Simulation summary

[PBEsol+DMFT] NiAgCu2(100) surface (I4/mmm), 5.6 Å film: largest long-lived d-shell local moment in the paramagnetic state = 0.663 μB, maximum instantaneous local moment of a d shell = 1.004 μB, QP mass enhancement = 3.140
[HSE06 hybrid DFT] Pt3Cu (R-3m), (10-10) surface, 6.3 Å film: DOS within ~0.2 eV of E_F = 0.726 states/eV per atom